Calculated properties

At the DFT (PBE) level, HfMoCN (R3m, rhombohedral) shows a density ρ of 11.15 g/cm3, a mean NN distance of 2.200 angstrom, a unit cell dimension a of 3.163 angstrom, a c-axis length of 15.49 angstrom and a Hf-site bond length averaged over the 6 nearest neighbours of 2.244 angstrom.